HfPtTe4 (P-3m1, No. 164), neutral vacancy on the Pt sublattice, 24-site supercell, all Δμ = 0 relative to the elemental phases / r2SCAN+rVV10 / ΔEf 2.93 eV